Simulation summary

Task: estimate the r²SCAN result for CaAlSi (P63/mmc) (face: (0 0 1)).
Answer: surface energy of the lowest termination of (001) 0.82 J/m² and work function of the lowest termination of (001) 2.91 eV